With DD-PBE0 on HSE06 geometries, we obtain for Mo on Ga's site in beta-Ga2O3 (space group C2/m) (charge +2, spin 1/2, on the Ga site with 6 O at a mean 2.00 Å, about Cs symmetry) a total net spin on gallium atoms of 0.04 electrons, a total net spin on molybdenum atoms of 0.82 electrons and a total net spin on oxygen atoms of 0.14 electrons.
With ωB97M-V/SMD//B3LYP-D4, we obtain for the Si-N cleavage reaction in silicon nitride wet etching by aqueous OH⁻ (model cluster Si(OH)$_{3}$-NHSiH$_{3}$) (explicit solvation by 4 further H2O, 1 mol dm⁻³ etchant, by an associative mechanism) (remark: this method missed its lab check; ωB97M-V's Si-N barriers are far below those from measured etch rates) a gas-phase electronic contribution to ΔG‡ at 25 °C of 37.3 kJ mol⁻¹, a continuum solvation contribution to ΔG‡ at 25 °C of 13.9 kJ mol⁻¹, a ΔZPE‡ at 25 °C of -0.7 kJ mol⁻¹, a thermal enthalpy component of the free energy barrier at 25 °C of -7.8 kJ mol⁻¹ and an entropic contribution (−TΔS‡) to the Gibbs free energy of activation at 25 °C of 18.8 kJ mol⁻¹.
With DFT-HSE06, we obtain for B on Al's site next to Sc on Al's site in wurtzite AlN (space group P63mc) (charge +1, spin 1/2, about Cs symmetry, nucleus: N with 4 Al at 1.87 to 1.90 Å, 2.91 Å from the atom with the most spin, mean of 2 alike) a p contribution to the site's PAW-sphere spin magnetisation of 0.031 electrons.
With DFT-r2SCAN, we obtain for the point defect Ti$_{Zr}$ in m-ZrO$_{2}$ (net magnetization 0 μB (q = 0), 1 μB (q = -1)) (remark: this method missed its lab check) a (0/-1) defect level above the top of the valence band of 3.34 eV and a (0/-1) defect level below the bottom of the conduction band of 0.82 eV.
With transition-state theory on HSE06-D3(BJ)//r2SCAN+rVV10 with a ωB97M-V cluster correction, we obtain for the etch step (*Ge)2(*GeCl)GeCl + H2O(g) → (*Ge)2GeCl(OH) + *GeHCl (H2O breaking the Ge-Ge dimer bond) on Ge(100)-(2×1), with one Cl on each dimer atom (1.28 nm² cell) (remark: r2SCAN+rVV10 missed its lab check on barriers) a log10 of the rate constant in s⁻¹ for reaction from the adsorbed state at 25 °C of -11.6, a log10 of the rate constant in s⁻¹ for reaction from the adsorbed state at 250 °C of -1.5 and a log10 of the rate constant in s⁻¹ for reaction from the adsorbed state at 600 °C of 3.9.
With LAK on r2SCAN geometries, we obtain for a Ga atom (bonded to 4 O at 1.83 to 1.88 Å) in amorphous In-Ga-Zn oxide (In:Ga:Zn = 4:1:1) (defect-free, quenched sample 7) (remark: such values missed their lab check; a learned potential made the glass) a C_Q(⁷¹Ga) of 11.5 MHz.
With harmonic transition-state theory on RPBE//rev-vdW-DF2, we obtain for CHCHCHCHCCHCH* + O* → CHCHCCHCHCHC* + OH* on Rh(100) a log10 k$_{fwd}$ (s⁻¹ per site, unit coverages) at 200 °C of 4.6, a log10 k$_{fwd}$ (s⁻¹ per site, unit coverages) at 300 °C of 6.0, a log10 k$_{fwd}$ (s⁻¹ per site, unit coverages) at 400 °C of 7.0 and a log10 of the backward rate constant in site⁻¹ s⁻¹ at 300 °C and unit coverages of 3.3.
Calculations on the (Al$_{Ge}$ + F$_{O}$) complex in hexagonal GeO$_{2}$ (most stable geometry for each charge state) with HSEsol (remark: the supercell may bias an open shell's anisotropy; not checked against measurements) yield a lowest principal value of the defect elastic dipole, q = +1, Fermi energy at the valence-band maximum (expansion positive) of -0.7 eV, an intermediate principal value of the force dipole tensor (elastic dipole, positive for dilation of the crystal) in the +1 charge state, E$_{F}$ at the valence band top of 0.1 eV and a most positive principal value of the elastic dipole tensor for charge state +1, Fermi level pinned at the VBM (positive for an expansive defect) of 1.6 eV.
With DFT-r2SCAN, we obtain for the point defect Cl$_{i}$ in hexagonal B2 Ta1 (space group P6/mmm) (ground-state configuration, Cl adjacent to 1 B) (remark: the real crystal is probably full of vacancies, unlike this ideal one) a lowest of the three local vibrational mode energies of Cl (host atoms fixed) of 56 meV, a ħω_2 of Cl in the frozen host (ω$_{1}$ ≤ ω$_{2}$ ≤ ω$_{3}$) of 56 meV and a highest vibrational mode energy ħω of Cl (host atoms fixed) of 63 meV.
With rev-vdW-DF2, we obtain for Al(CH$_{3}$)I$_{2}$ on Al/Cu-terminated η2-CuAl(001) (axis setting b < c < a) (remark: this method missed its lab check) an adsorbate binding energy (negative = attractive) of -2.28 eV and an E$_{form}$ using solid Al and CH$_{4}$, HI and H$_{2}$ gases as references of -3.58 eV.
With DD-r2SCAN, we obtain for the point defect Ni$_{Ga}$ in zinc-blende GaAs (most stable geometry for each charge state) a (0/-1) defect level above the top of the valence band of 0.29 eV, a pressure coefficient of the (0/-1) charge transition level with respect to the valence band edge of 10 meV/GPa and a pressure coefficient of E$_{C}$ − ε(0/-1) of 103 meV/GPa. Experimentally, GaAs (F-43m) has a defect level above the valence band of 0.21 eV (for Ni, acceptor, deep).
With LAK on r2SCAN geometries, we obtain for a Ga atom (bonded to 4 O at 1.82 to 1.93 Å) in amorphous In-Ga oxide (In:Ga = 1:5) (defect-free, quenched sample 5) (remark: such values missed their lab check; a learned potential made the glass) a C_Q(⁷¹Ga) of -18.8 MHz.